According to r2SCAN+rVV10, Ag(111) on CaTiO3(001) (orthorhombic perovskite structure) has a spacing of 2.30 Å. According to r2SCAN+rVV10, NiSb (0001) with a Pt2Si3 (0001) overlayer, fit 4 has a shortest distance across of 2.16 Å and a contact potential of -0.140 eV. According to r2SCAN+rVV10, Ba3P4 (110) with a TiAl (110) overlayer has a shortest distance across of 2.40 Å and an interface dipole of 1.45 eV. According to r2SCAN+rVV10, InP (110) with a TiRu (110) overlayer (remark: this method failed a lab check: work of separation) has a work of separation of 2.65 J/m². According to r2SCAN+rVV10, P21212 Pd7Se4(100) on P21/m HfS3(001), fit 2 has a shortest distance across of 2.28 Å and an interface dipole of -0.0133 eV. At the r2SCAN+rVV10 level, Ba2ZnAs2 (010) with a Sn (100) overlayer (remark: this method failed a lab check: work of separation) shows a work of separation of 0.942 J/m². According to HSE06 with r2SCAN's spin-orbit shift, the ZrS2/WSe2 vdW heterojunction has a computed lower sheet's gap of 1.72 eV and a computed upper sheet's gap of 1.98 eV. According to r2SCAN+rVV10, SiC (110) (F-43m) with a Cu2O (110) overlayer has a work of separation of 2.68 J/m², a shortest distance across of 1.70 Å and an interface dipole of -0.778 eV. At the r2SCAN+rVV10 with HSE06 band edges level, Ag (100) deposited on PrCuS2 (011) (remark: this method failed a lab check: a barrier's change between two metals on one substrate; 4f levels left out) shows an electron barrier of 0.811 eV and a hole barrier of 1.25 eV. According to r2SCAN+rVV10, HfGeO4 (001) with a HgI2 (001) overlayer has a work of separation of 0.199 J/m², a shortest distance across of 3.27 Å and an interface dipole of -0.0517 eV. At the r2SCAN+rVV10 with HSE06 band edges level, a BiGaO3 (001)/LuN (100) heterostructure shows a valence offset (film less substrate) of -2.01 eV and a conduction offset (film less substrate) of -0.130 eV. According to r2SCAN+rVV10, Pa-3 RuS2(100) on I-42m Cu2WS4(001) has a work of separation of 0.813 J/m², a shortest distance across of 2.51 Å and an interface dipole of 0.144 eV. At the r2SCAN+rVV10 with HSE06 band edges level, a BeTe (110)/GaP (110) heterostructure shows a valence offset (film less substrate) of 0.341 eV and a conduction offset (film less substrate) of 0.512 eV. According to r2SCAN+rVV10 with HSE06 band edges, Ni (100) deposited on K2HgO2 (001) (remark: this method failed a lab check: a barrier's change between two metals on one substrate) has an electron barrier of 2.54 eV and a hole barrier of 0.743 eV. At the r2SCAN+rVV10 with HSE06 band edges level, LaMg3 (110) deposited on AgInTe2 (110) (remark: this method failed a lab check: a barrier's change between two metals on one substrate) shows an electron barrier of 0.0658 eV and a hole barrier of 0.731 eV. According to r2SCAN+rVV10, Fm-3m Cs2ZrCl6(111) on P63/mmc MoTe2(0001) has a work of separation of 0.281 J/m², a shortest distance across of 3.96 Å and an interface dipole of -0.256 eV. At the r2SCAN with HSE06 band edges level, the interface between La and InGaP2 (001) (remark: this method failed a lab check: a barrier's change between two contacts on one III–V crystal; this method failed a lab check: a barrier's change between two nitrides or other such compounds on Si or Ge) shows an electron barrier of 0.164 eV and a hole barrier of 1.57 eV. At the r²SCAN level, Heusler Co2FeGe shows a strain at the best simple match to Ni(111) that keeps its symmetry of 5.6 %. At the r2SCAN+rVV10 with HSE06 band edges level, a La2O2Se (0001)/BaSnO3 (100) heterostructure, fit 3 shows a valence offset (film less substrate) of 1.85 eV and a conduction offset (film less substrate) of 2.53 eV. At the r2SCAN+rVV10 with HSE06 band edges level, a Sb2Se3 (100)/InGaAs2 (100) [zincblende (110)] heterostructure shows a valence offset (film less substrate) of -0.991 eV and a conduction offset (film less substrate) of -0.210 eV. At the r2SCAN+rVV10 level, Im-3m Cr(110) on F-43m GaAs(110) shows a shortest distance across of 2.47 Å and an interface dipole of 0.905 eV. According to r2SCAN+rVV10 with HSE06 band edges, a ZrOS (100)/Sr3Ti2O7 (001) heterostructure has a valence offset (film less substrate) of 1.76 eV and a conduction offset (film less substrate) of 1.79 eV. According to r2SCAN+rVV10, KO (110) with a LiPd (10-11) overlayer, fit 3 has a shortest distance across of 1.84 Å and an interface dipole of 2.71 eV. At the r2SCAN+rVV10 level, AlGa3N4 (010) [wurtzite (11-20)] with a Bi4Se3 (0001) overlayer (remark: this method failed a lab check: work of separation) shows a work of separation of 0.554 J/m².